First-principles data

- amorphous-phase InGaZnO4, Ga atom (bonded to 4 O; 3.10 Å from the defect) at an O vacancy (charge +2; the missing O was bonded to 1 In, 1 Ga and 1 Zn; nearest metals In at 1.7 Å, Zn at 2.1 Å, Zn at 3.0 Å, Ga at 3.1 Å and Ga at 3.4 Å): DFT-r2SCAN (remark: not checked against measurements; a learned potential made the glass; includes a lasting rearrangement of the glass; without the cell's charged background, about 0.2 eV higher per unit of positive charge; with the core hole its sign may differ) initial-state contribution to the Ga 1s binding energy shift from the average over Ga atoms in the defect-free film 0.33 eV, initial-state ΔBE(Ga 1s) vs. the same atom without the defect 0.24 eV